{"formula": "Mo₄S₅Se₂Te", "case": "two-dimensional crystal", "xc": "HISS", "calculated widest band gap in the vicinity of the Fermi level [eV]": 2.078, "calculated HOMO-LUMO gap [eV]": 2.078}
{"formula": "ZrNb₅N₆", "sg": "R32", "case": "neutral V_Zr defect, 48-atom host supercell, chemical potentials taken from the elemental phases", "xc": "SevenNet-l3i5 (machine-learned potential)", "formation enthalpy [eV]": 3.49}
{"formula": "(112̄0) Ca₄Ag₂InGa surface", "sg": "R3̄m", "case": "t_film = 10.4 Å", "xc": "DFT (PBEsol)", "surface energy per unit area [J m⁻²]": 0.70}
{"formula": "Ag₂C₂N₂TeS", "sg": "Pmn2₁", "xc": "DFT (r2SCAN)", "ΔHf [eV atom⁻¹]": 0.27}
{"formula": "Tl₂InN₃O₆", "sg": "C2", "xc": "MACE-MPA-0 (machine-learned potential)", "ΔHf [eV atom⁻¹]": -0.55}
{"formula": "MAX-phase Ta₂GaC", "case": "Hg_Ga defect, sublattice concentration 1/8", "xc": "DFT (LDA)", "DOS within ~0.4 eV of EF [states/eV per atom]": 0.369}
{"formula": "UCuAs₂", "sg": "P4/nmm", "case": "Li_Cu defect, sublattice concentration 1/8", "xc": "DFT (LDA)", "remark": "doubtful: it includes the strain energy of another functional's geometry", "energy of substitution [eV]": -0.69}
{"formula": "IrRhZnGa", "sg": "F-43m", "case": "Pd substituting for Ir, 12.5% Pd", "xc": "hybrid DFT (HSE06)", "DOS within ~0.4 eV of EF [states/eV per atom]": 0.211}
{"formula": "Fe₃Co₃Pt₂Ni₂", "sg": "P4mm", "case": "neutral V_Fe defect (site 2 of 3), 40-atom host supercell, chemical potentials taken from the elemental phases", "xc": "PET-OMat-S (machine-learned potential)", "formation enthalpy [eV]": 1.79}
{"formula": "Td-WTe₂", "case": "two-dimensional crystal, 1-layer", "xc": "rVV10", "DOS within ~0.2 eV of EF [states/eV per atom]": 0.170}
{"formula": "SrCa2Te3", "sg": "Immm", "xc": "r2SCAN+D3(BJ)", "direction-averaged hole mass mh (harmonic mean) [mₑ]": 0.355}
{"formula": "InAl5As6", "sg": "C2", "case": "neutral As interstitial, 48-atom cell, from the pure elements", "xc": "PET-OMat-S (machine-learned potential)", "formation enthalpy [eV]": 2.82}
{"formula": "(100) Cu₂CdGeS₄ surface", "sg": "I4̄2m", "case": "t_film = 13.6 Å", "xc": "SG4", "E_vac − E_CBM [eV]": 4.96}
{"formula": "Pd₆Au₂Ag", "sg": "C2/m", "case": "neutral V_Au defect, 36-atom host supercell, chemical potentials taken from the elemental phases", "xc": "r2SCAN+SOC", "remark": "doubtful: it includes the strain energy of another functional's geometry", "formation enthalpy [eV]": 1.64}
{"formula": "(112̄0) Au₄In₂Sb surface", "sg": "R3̄m", "case": "t_film = 9.0 Å", "xc": "DFT (PBEsol)", "DOS within ~0.2 eV of EF [states/eV per atom]": 0.350}
{"formula": "(112̄0) NiTe surface", "sg": "R3m", "case": "t_film = 5.2 Å", "xc": "DFT (r2SCAN)", "DOS within ~0.2 eV of EF [states/eV per atom]": 0.654}
{"formula": "In6N3PAs2", "sg": "P31m", "case": "(10-10) surface, 11.5 Å film", "xc": "N12", "valence band maximum below the vacuum level [eV]": 4.38}
{"formula": "(112̄0) YRhAl₄Ge₂ surface", "sg": "R3̄m", "case": "t_film = 4.1 Å", "xc": "optB88-vdW", "calculated E_gap [eV]": 0.00}
{"formula": "CaY₂Ru", "case": "(110)-oriented slab, thickness t ≈ 10 Å (ordered-cell indices), Mg substitution at the outermost Ca sites", "xc": "rev-vdW-DF2", "DOS within ~0.2 eV of EF [states/eV per atom]": 0.891}
{"formula": "SrCa₂Au", "sg": "P4mm", "case": "neutral Au_Ca defect (next to 4 Au, 8 Ca and 1 Sr), 32 atoms/cell", "xc": "hybrid DFT (HSE06)", "DOS within ~0.4 eV of EF [states/eV per atom]": 0.707}
{"formula": "Sr2MgTeO6", "sg": "C2/m", "case": "Cl substituting for O (5-fold site), 1 in 24", "xc": "hybrid DFT (HSE06)", "energy of substitution [eV]": 4.12}
{"formula": "Sc₈CAs₃S₃", "sg": "R3̄m", "case": "Ge_As defect, sublattice concentration 1/6", "xc": "r2SCAN+D3(BJ)-ATM", "DOS within ~0.4 eV of EF [states/eV per atom]": 0.499}
{"formula": "ordered Sn₀.₅Ge₀.₅C", "sg": "Amm2", "xc": "DFT (PBEsol)", "remark": "doubtful: it relaxed to a cell whose proportions differ from the given one's by over 8%", "excess enthalpy over a mechanical mixture of Cmmm GeC and Cmmm SnC [meV/atom]": 40.52}
{"formula": "hexagonal Pd2Ge", "sg": "P-62m", "xc": "HSE12s+SOC", "DOS within ~0.4 eV of EF [states/eV per atom]": 0.182}